monolayer MoS2 with F_S substitutions at a density of 11.5 nm⁻², removal of one surface atom as MoF6(g), 1.40 nm² cell by HSE06//r²SCAN+rVV10 (remark: not checked against measurements; an upper bound) -> ΔE_rem (minimum over sites found, any ligands supplied by the surface) 11.51 eV
I-adsorbed Ir(111) (θ = 5.2 I/nm², initially adsorbate-free surface), removal of one surface atom as Ir(g), 0.76 nm² cell by r²SCAN+rVV10 (remark: not checked against measurements; an upper bound) -> ΔE_rem (minimum over sites found, any ligands supplied by the surface) 8.55 eV
F-adsorbed Mo(100) (θ = 30.3 F/nm², initially adsorbate-free surface), removal of one surface atom as MoF2(g), 0.79 nm² cell by r²SCAN+rVV10 (remark: not checked against measurements; a rebuilt layer, which a real surface needn't reach; an upper bound; its electronic state is in doubt; r2SCAN+rVV10's magnetism here may be an artefact) -> ΔE_rem (minimum over sites found, any ligands supplied by the surface) 4.81 eV
Br-adsorbed Pt(111) (θ = 15.0 Br/nm², initially adsorbate-free surface), removal of one surface atom as PtBr2(g), 0.80 nm² cell by rev-vdW-DF2//r²SCAN+rVV10 (remark: not checked against measurements; a rebuilt layer, which a real surface needn't reach; an upper bound) -> ΔE_rem (minimum over sites found, any ligands supplied by the surface) 2.40 eV
initially bare TiN(100), after adsorbing 8.4 Br per nm², removal of one surface atom as TiBr4(g), 0.71 nm² cell by r²SCAN+rVV10 (remark: not checked against measurements; an upper bound) -> ΔE_rem (minimum over sites found, any ligands supplied by the surface) 3.12 eV
initially bare wurtzite ZnO(10-10), after adsorbing 4.5 HCl per nm², removal of one surface atom as ZnCl2(g), 1.34 nm² cell by HSE06//r²SCAN+rVV10 (remark: not checked against measurements; an upper bound) -> ΔE_rem (minimum over sites found, any ligands supplied by the surface) 2.62 eV
α-cristobalite SiO2(101) with 4.9 single silanols per nm², after adsorbing 1.2 HCl per nm², removal of one surface atom as H2O(g), 1.63 nm² cell by r²SCAN+rVV10 (remark: not checked against measurements; an upper bound) -> ΔE_rem (minimum over sites found, any ligands supplied by the surface) 0.86 eV
Si0.5Ge0.5(100)-(2×1), with one H on each dimer atom, after replacing 4.9 H per nm² by Cl, removal of one surface atom as SiCl(g), 1.23 nm² cell by r²SCAN+rVV10 (remark: not checked against measurements; an upper bound; one random arrangement of the alloy) -> ΔE_rem (minimum over sites found, any ligands supplied by the surface) 5.62 eV
4H-SiC(0001), with one H on each top Si atom, after adsorbing 2.0 O per nm², removal of one surface atom as SiO(g), 0.98 nm² cell by HSE06//r²SCAN+rVV10 (remark: not checked against measurements; a rebuilt layer, which a real surface needn't reach; an upper bound; on the hexagonally stacked one of this polytype's two terraces) -> ΔE_rem (minimum over sites found, any ligands supplied by the surface) 6.91 eV
F-adsorbed Ru(0001) (θ = 4.0 F/nm², initially adsorbate-free surface), removal of one surface atom as Ru(g), 0.76 nm² cell by RPBE//r²SCAN+rVV10 (remark: not checked against measurements; an upper bound) -> ΔE_rem (minimum over sites found, any ligands supplied by the surface) 6.80 eV
OH-covered amorphous HfO2 (6.7 nm⁻²) at a HF coverage of 3.3 nm⁻², removal of one surface atom as HfF4(g), 1.20 nm² cell by rev-vdW-DF2//r²SCAN+rVV10 (remark: not checked against measurements; a rebuilt layer, which a real surface needn't reach; an upper bound; one patch of a glass that a learned potential made) -> ΔE_rem (minimum over sites found, any ligands supplied by the surface) 4.37 eV
HCl/Ge(100) at a coverage of 6.3 HCl per nm², starting from the clean p(2×2) buckled-dimer surface, removal of one surface atom as GeCl4(g), 1.28 nm² cell by RPBE//r²SCAN+rVV10 (remark: not checked against measurements; a rebuilt layer, which a real surface needn't reach; an upper bound) -> ΔE_rem (minimum over sites found, any ligands supplied by the surface) 0.91 eV